Calculated properties

| Compound | Symmetry | Case | Functional | Remark | Result |
|---|---|---|---|---|---|
| PtPdCd2 | #12 | neutral Cd monovacancy, calculated in a cell of 36 atoms | GGA-PBE | - | mean outward displacement of first-shell atoms from the defect site -0.075 angstrom; maximum host-atom displacement 0.154 angstrom |
| TaNbC2 | P-6m2 | (11-20) surface, 3.7 Å film | PBE+SOC | doubtful: the k-mesh, or the interpolation on it, may be too coarse | E_vac − EF 3.90 eV |